Computed values

r2SCAN+rVV10 predicts that an isolated slab with 6 metal-atom layers built from bulk Fm-3m HfO2 in the (100) orientation (with 2 adsorbed H2O per face in a 25 Å² surface unit cell) (remark: not checked against measurements; the film left that phase as it relaxed, and what it became depends on the search; sensitive to the arrangement of H) has a mean cation Bader charge in cation layer 1 (counted from the face with the higher vacuum level) of 2.67 e, a mean cation Bader charge in cation layer 2 (counted from the face with the higher vacuum level) of 2.66 e, a mean cation Bader charge in cation layer 3 (counted from the face with the higher vacuum level) of 2.66 e, a mean cation Bader charge in cation layer 4 (counted from the face with the higher vacuum level) of 2.66 e, a mean cation Bader charge in cation layer 5 (counted from the face with the higher vacuum level) of 2.66 e and a mean cation Bader charge in cation layer 6 (counted from the face with the higher vacuum level) of 2.65 e. r2SCAN+rVV10 gives a free-standing wurtzite (P6_3mc) GaN(0001) slab with 6 cation layers (2×2 surface unit cell, area 35 Å², 4 F⁻ added to the positively charged face and an equal number of H⁺ to the negatively charged face) (remark: not checked against measurements; the relaxation didn't fully converge) a mean cation Bader charge in cation layer 1 (counted from the polarization's positive face) of 1.84 e, a mean cation Bader charge in cation layer 2 (counted from the polarization's positive face) of 1.62 e, a mean cation Bader charge in cation layer 3 (counted from the polarization's positive face) of 1.62 e, a mean cation Bader charge in cation layer 4 (counted from the polarization's positive face) of 1.62 e, a mean cation Bader charge in cation layer 5 (counted from the polarization's positive face) of 1.61 e and a mean cation Bader charge in cation layer 6 (counted from the polarization's positive face) of 1.62 e. r2SCAN+rVV10 predicts that a slab model of the antipolar orthorhombic Pbca Hf0.5Zr0.5O2 (201) surface (free-standing, 8 cation layers) (Miller indices referred to a 10.0 × 5.2 × 5.1 Å cell, alternating Hf and Zr planes, 6 H2O adsorbed per 75 Å² cell on each surface) (remark: not checked against measurements; some molecules are loosely bound and turn easily; sensitive to the arrangement of H) has a mean cation Bader charge in cation layer 1 (counted from the face with the higher vacuum level) of 2.67 e, a mean cation Bader charge in cation layer 2 (counted from the face with the higher vacuum level) of 2.67 e, a mean cation Bader charge in cation layer 3 (counted from the face with the higher vacuum level) of 2.67 e, a mean cation Bader charge in cation layer 4 (counted from the face with the higher vacuum level) of 2.67 e, a mean cation Bader charge in cation layer 5 (counted from the face with the higher vacuum level) of 2.67 e and a mean cation Bader charge in cation layer 6 (counted from the face with the higher vacuum level) of 2.67 e.